According to GGA-PBEsol, ordered Ga0.6Al0.4P0.8As0.2 (#8) (remark: doubtful) has a mean electron effective mass of 0.35 m_e.

At the r²SCAN+rVV10 level, ordered WS1.5Te0.5 (#26) (remark: doubtful) shows a mean electron effective mass of 0.53 m_e.

According to PBE+D3, LiCuCl2 (#156) has a mean electron effective mass of 0.35 m_e.

According to r²SCAN, ordered Ga1.5Al0.5O3 (#8) has a mean electron effective mass of 0.30 m_e.

According to r²SCAN, KRbNiO2 (#63) (remark: doubtful) has a mean electron effective mass of 7.61 m_e.

According to PBE+D3(BJ), ordered Hf0.5Zr0.5S0.5Se1.5 (#6) (remark: doubtful: the gap is so narrow that the bands may be inverted) has a mean electron effective mass of 0.43 m_e.

At the WC level, CsKSe (#216) shows a mean electron effective mass of 0.40 m_e.

According to GGA-PBE, LiNbO3 (C2/m) (remark: doubtful) has a mean electron effective mass of 1.44 m_e.

According to TPSS, MoSeTe (#186) has a mean electron effective mass of 0.52 m_e.

At the GGA-PBE level, ordered Cd0.5Zn0.5Te0.25Se0.75 (#42) shows a mean electron effective mass of 0.06 m_e.

At the r²SCAN level, ordered CdZnSi0.5Ge0.5S4 (#12) shows a mean electron effective mass of 0.32 m_e.

According to GGA-PBEsol, ordered HfSn0.5Ge0.5O4 (#71) has a mean electron effective mass of 0.34 m_e.

According to PBE+D3(BJ), a two-dimensional crystal of 2H-SnS2 (#164) (N = 4 layers) (remark: doubtful: differences from other cells or methods may come from unequal k-meshes, smearings or other settings) has a mean electron effective mass of 0.39 m_e.

At the r²SCAN level, ordered BaHf0.25Ti0.25Zr0.5O3 (#139) (remark: doubtful) shows a mean electron effective mass of 0.81 m_e.

At the non-SCC DFTB+LJ (tight binding) level, a two-dimensional crystal of rhombohedral MoS2 (N = 2 layers) shows a mean electron effective mass of 0.60 m_e.

According to GLLB-SC, Hf3GeSi2N8 (Pm) has a mean electron effective mass of 0.41 m_e.

According to rSCAN, Ca12Si3GeO4 (Pmm2) (remark: doubtful: the gap is so narrow that the bands may be inverted) has a mean electron effective mass of 0.08 m_e.

At the r²SCAN+D3(BJ) level, a two-dimensional crystal of ordered Sb2S1.5Se1.5 (#31) (N = 2 layers) shows a mean electron effective mass of 0.24 m_e.

According to GGA-PBEsol, B6PN5 (#157) has a mean electron effective mass of 0.40 m_e.

At the optB88-vdW level, ordered Hf0.5Zr0.5Cl4 (#3) (remark: doubtful) shows a mean electron effective mass of 5.67 m_e.

At the r²SCAN+rVV10 level, AlIn2Ga3P6 (#8) (remark: doubtful) shows a mean electron effective mass of 0.33 m_e.

According to r²SCAN, MgHf2O5 (Cmcm) (remark: doubtful) has a mean electron effective mass of 0.51 m_e.

At the DFT-LDA level, Ga4Al2P3Sb3 (#8) (remark: doubtful: the gap is so narrow that the bands may be inverted) shows a mean electron effective mass of 0.11 m_e.

At the GGA-PBEsol level, ordered Sc0.8In0.2N (#12) shows a mean electron effective mass of 0.41 m_e.